Formula	Symmetry	Case	Method	Remark	Result
Cr3As	Pm-3n	-	MACE-MPA-0 (machine-learned potential)	-	ΔEf -0.09 eV/atom
TiCu5	F-43m	+1.5% uniaxial deformation along [110]	WC	-	D(E) averaged from about 0.2 eV below to about 0.2 eV above EF 0.709 states/eV per atom
NiCo2CuSn4	C2/m	lattice fixed to that of NiAu2CuSn4	SG4	-	D(E) averaged from about 0.2 eV below to about 0.2 eV above EF 0.777 states/eV per atom
Y3CoGaS7	P63	antiferromagnetic order between adjacent (0001) planes	SOGGA	-	largest local spin magnetic moment μ_spin 1.664 μB
Ba2Au4Zn3Ga	P-4m2	-	SCAN	doubtful: it includes the strain energy of another functional's geometry	ΔEf -0.64 eV/atom
Ru6Al4SiGe	C2/m	+1% uniaxial strain along [100]	optB88-vdW	-	D(E) averaged from about 0.4 eV below to about 0.4 eV above EF 0.566 states/eV per atom
Hf2WTiO8	C222	-	DFT (PBEsol)	-	magnetic moment 0.13 μB/atom
GaBr2I	C2/m	-	rev-vdW-DF2	doubtful	hole conductivity effective mass (directional harmonic mean) 7.461 mₑ
RbBaHgBi	F-43m	-	hybrid DFT (HSE06)	-	average electron effective mass 0.19 mₑ
Ni5CuIn4	P4/mmm	-	DFT (r2SCAN)	-	average volume per atom 14.3 Å3/atom
Sr2MgAl7	P-4m2	-	DFT (PBEsol)	-	average volume per atom 22.4 Å3/atom
CuGaSb	I4mm	-	HSE06+D3(BJ)	-	calculated band gap Eg 0.00 eV